Simulation summary

LAK on r2SCAN geometries predicts that an O atom (bonded to 1 In, 1 Ga and 2 Zn; 2.36 Å from the defect) at an O vacancy holding one H (charge -1; as H on metal; the missing O was bonded to 1 In, 1 Ga and 1 Zn; nearest metals Ga at 1.6 Å, Zn at 1.7 Å, In at 2.5 Å, Zn at 3.2 Å and Ga at 3.2 Å) in amorphous In-Ga-Zn oxide (In:Ga:Zn = 1:2:1) (remark: such values missed their lab check; a learned potential made the glass; metals trap two of the electrons, and in HSE06 such forms are almost never as stable as charge +1; the sign means little, as η is near 1) has an oxygen-17 quadrupolar coupling C_Q of -1.71 MHz.
LAK on r2SCAN geometries gives an O atom (bonded to 1 In and 3 Zn; 3.54 Å from the defect) at interstitial H (charge +1; as a hydroxyl; nearest metals Zn at 2.2 Å, Zn at 2.4 Å, Zn at 2.6 Å, Zn at 2.7 Å and In at 2.8 Å) in amorphous In-Zn oxide (In:Zn = 1:5) (remark: such values missed their lab check; a learned potential made the glass) an oxygen-17 quadrupolar coupling C_Q of -2.81 MHz.